- (100) BaPb2F5I surface (P4/nmm, No. 129), slab thickness = 9.0 Å: DFT (PBEsol) ionization energy 6.4 eV
- (010) Sc2InN3 surface (Pmmn, No. 59), slab thickness = 6.8 Å: WC ionization energy 3.8 eV
- RhAsTe (P21/c), (010) surface, 6.2 Å film: r2SCAN meta-GGA ionization energy 4.8 eV
- (11-20) Ga5PAs3Sb surface (R3m, No. 160), slab thickness = 4.0 Å: HSE06 hybrid DFT ionization energy 5.7 eV
- Ca5S4Se (C2/m), (010) surface, 8.0 Å film: HSE06 hybrid DFT ionization energy 5.1 eV
- InGa3Se3S (Pm, No. 6), 2D form, 1-layer: HSE06+D3 (remark: doubtful) ionization energy 6.5 eV
- (100) calcium hafnium sulfide surface (Pnma, No. 62), slab thickness = 3.5 Å: DFT (PBEsol) ionization energy 5.2 eV
- MgF2 (Pbcn), (010) surface, 11.1 Å film: TASK ionization energy 9.0 eV
- (010) Hg2Zn3Se4Te surface (R3m, No. 160), slab thickness = 8.4 Å: HSE03 ionization energy 5.9 eV
- barium chromate(VI) (Cmcm, No. 63), (001) face, slab thickness = 4.0 Å: HSE06 hybrid DFT ionization energy 7.7 eV
- NbMo2Se6, neutral Se vacancy (next to 3 Mo) in a sheet, 27-atom cell: HSE06+SOC (remark: doubtful) ionization energy 5.7 eV
- (001) InHBr surface (C2/m, No. 12), slab thickness = 13.4 Å: r2SCAN meta-GGA ionization energy 5.5 eV
- Sn2Te5 (C2/m), (010) surface, 6.4 Å film: r2SCAN meta-GGA ionization energy 4.5 eV
- ThOHCl (R-3m, No. 166), 2D form, 3-layer: rVV10 ionization energy 7.8 eV
- (010) Sr5N2S2 surface (C2/m, No. 12), slab thickness = 7.3 Å: HSE06 hybrid DFT ionization energy 3.3 eV
- (100) CaAgAsO4 surface (I-4, No. 82), slab thickness = 13.9 Å: r2SCAN meta-GGA ionization energy 5.9 eV
- (010) ScInAlN3 surface (C2/c, No. 15), slab thickness = 14.0 Å: HSE06 hybrid DFT ionization energy 5.1 eV
- Cd5SSe2Te2 (Cm), (010) surface, 8.8 Å film: r2SCAN meta-GGA ionization energy 5.8 eV
- (100) AgInGeO4 surface (I-4, No. 82), slab thickness = 10.8 Å: DFT (PBEsol) ionization energy 7.0 eV
- InSbSSe2, neutral Se antisite on the In site (Se_{In}) in a sheet, 35 atoms/cell: HSE12 (remark: doubtful) ionization energy 5.5 eV
- Lu2ZrO5 (Cmcm), (001) surface, 10.7 Å film: DFT (PBEsol) ionization energy 4.6 eV
- (110) ScCuSnS3 surface (Cmc21, No. 36), slab thickness = 10.8 Å: r²SCAN+SOC ionization energy 5.2 eV
- Ca2HgBr6 (C2/m), sheet, 4 layers: rVV10 ionization energy 7.2 eV
- (100) MgAg2TiS4 surface (I-4, No. 82), slab thickness = 5.6 Å: r2SCAN meta-GGA ionization energy 6.1 eV
- (100) InAl4Sb5 surface (I-4, No. 82), slab thickness = 19.7 Å: HSE06 hybrid DFT ionization energy 5.0 eV
- (110) double perovskite CaHe2ZrF6 surface, slab thickness = 9.0 Å: r2SCAN meta-GGA ionization energy 8.7 eV
- Rb2YScS4, (11-20) film, about 8 Å thick, with Na for the outermost Rb: DFT (PBEsol) ionization energy 4.4 eV
- ScSb3Se4Te2, sheet: DFT (PBEsol) (remark: doubtful) ionization energy 5.6 eV
- InAl4As3Sb2 (Cm), (010) surface, 8.4 Å film: MS-B86bl ionization energy 5.2 eV
- (11-20) MgY2GeO6 surface (R-3, No. 148), slab thickness = 10.8 Å: optB86b-vdW ionization energy 6.4 eV
- (11-20) KLuO2 surface (P63/mmc, No. 194), slab thickness = 6.7 Å: HSE06 hybrid DFT ionization energy 4.0 eV
- V2CdBr6, Hf substituting for V in a sheet, 1 in 10: r2SCAN meta-GGA (remark: doubtful) ionization energy 4.0 eV